- CoCu6Pt (space group P-6m2, hexagonal), +1.5% isotropic strain within the (0001) plane: DFT (PBE) lattice constant a 5.291 Å, c-axis length 4.189 Å, theoretical density 10.38 g cm⁻³, average nearest-neighbor distance ⟨dNN⟩ 2.586 Å, shortest Pt–X distance (X in the first shell) 2.615 Å, first-shell Pt bond distance (max.) 2.646 Å
- tetradymite-type Sb2SeTe2 (space group R-3m, rhombohedral), +2.25% [11-20]/[0001] shear strain: PBE+D3(BJ) strain energy per atom 1.467 meV per atom, stress in shear 0.699 GPa
- Cd2MgS2Se (space group P3m1, trigonal): DFT (PBE) lowest optical phonon frequency at Γ (imaginary shown as negative) 40.46 1/cm
- GeSi3 (space group C2/m), +1.5% uniaxial strain along [100]: DFT (PBE) cell volume per atom 21 Å³ per atom